NbV2Si6 [C222], (001) surface, 19.3 Å film
functional: GGA-PBE
workfunction: 4.23 eV

LaIn3 [Pm-3m], (111) surface, 11.1 Å film
functional: vdW-DF-C09
workfunction: 3.38 eV

TaPbSe2 [P-6m2], (11-20) surface, 7.0 Å film
functional: GGA-PBE
workfunction: 4.29 eV

TiNiSi2 [Pmn2_1], (100) surface, 5.7 Å film
functional: r²SCAN
workfunction: 4.48 eV

rutile vanadium(IV) oxide, (001) surface, 5.6 Å film
functional: vdW-DF
workfunction: 4.94 eV
expt.: VO2 (P21/c): work function 4.81 eV

Pb3S2Se [P-3m1], (11-20) surface, 6.3 Å film
functional: LAK
workfunction: 4.30 eV

Sb4S3Te3, neutral Sb-on-S antisite (6-fold site) in a sheet, 20-atom cell
functional: GGA-PBE
workfunction: 5.14 eV

Li5Sn2 [R-3m], (0001) surface, 6.6 Å film
functional: GGA-PBE
workfunction: 2.83 eV